{"formula": "monoclinic HfO2", "case": "Li interstitial, net spin 1 μB at charge 0 and 0 μB at charge -1", "xc": "HSE", "remark": "one charge is never the lowest (negative U); the host also self-traps holes; such energies were too low in their lab check", "vertical emission energy for recombination of a valence band hole with the defect in charge state -1 [eV]": 4.54}
{"formula": "4H-SiC", "sg": "P63mc", "case": "vacancy of C next to a vacancy of C, on the hexagonal site of C and the quasi-cubic site of C, net spin 1 μB at charge +3 and 0 μB at charge +2", "xc": "HISS", "remark": "the pair isn't bound at some charges; such values missed their lab check", "vertical transition energy for radiative electron capture, initial charge state +3 [eV]": 2.21, "vertical absorption energy for exciting an electron from the defect at charge +2 to the conduction band [eV]": 3.62, "vertical emission energy for recombination of a valence band hole with the defect in charge state +2 [eV]": 0.06, "vertical optical ionization energy, hole to the valence band, initial charge state +3 [eV]": 1.48}
{"formula": "beta-Si3N4", "sg": "P6_3/m", "case": "Ge substitutional on N, on the N site with 3 Si neighbours at a mean 1.73 Å, net spin 0 μB at charge +1 and 1 μB at charge 0", "xc": "r²SCAN", "remark": "one charge is never the lowest (negative U); such energies were too low in their lab check", "vertical transition energy for radiative electron capture, initial charge state +1 [eV]": 0.88, "vertical absorption energy for exciting an electron from the defect at charge 0 to the conduction band [eV]": 3.21, "vertical emission energy for recombination of a valence band hole with the defect in charge state 0 [eV]": 1.78, "vertical optical ionization energy, hole to the valence band, initial charge state +1 [eV]": 4.11}
{"formula": "low quartz (SiO2)", "case": "As substitutional on O, net spin 1 μB at charge +2 and 0 μB at charge +1, in a metastable form at charge +1", "xc": "HSE", "remark": "it has rearranged away from the named sites; a lower state was found; such energies were too low in their lab check", "vertical transition energy for radiative electron capture, initial charge state +2 [eV]": 3.56, "vertical absorption energy for exciting an electron from the defect at charge +1 to the conduction band [eV]": 5.56, "vertical emission energy for recombination of a valence band hole with the defect in charge state +1 [eV]": 2.26, "vertical optical ionization energy, hole to the valence band, initial charge state +2 [eV]": 4.26}